compound; symmetry; method; result
ScHfCoCu; F-43m; r2SCAN; "electron occupation of the 3d subshell per copper atom 9.6; DOS-weighted average of E − EF over occupied Cu 3d states -3.53 eV"
Co3Cr4(PO4)6; P-1; r²SCAN+U; "DOS effective mass md* of the conduction band 6.5 m_e; effective density of states in the conduction band at 300 K 4.1e+20 cm⁻³; energy offset of the next same-spin conduction band 0.00 eV; effective hole mass 7.2 m_e; valence-band density-of-states effective mass 8.0 m_e; effective DOS Nv (T = 300 K) 5.6e+20 cm⁻³"